Simulation summary

r²SCAN predicts that an O atom (bonded to 2 Ga and 1 Zn; 3.36 Å from the defect) at interstitial H (charge -1; as H on metal; nearest metals Ga at 1.7 Å, Ga at 2.0 Å, Zn at 2.9 Å, Ga at 2.9 Å and Ga at 3.4 Å) in underdense amorphous InGaZnO<sub>4</sub> of density 5.53 g/cm³ (remark: not checked against measurements; a learned potential made the glass; usually not the lowest form at this charge; includes a lasting rearrangement of the glass; without the cell's charged background, about 0.2 eV higher per unit of positive charge; with the core hole its sign may differ) has an initial-state O 1s core-level binding energy shift relative to the O average in the defect-free film of 0.34 eV and an O 1s binding energy shift without final-state effects, relative to the same atom in the absence of the defect of -0.07 eV.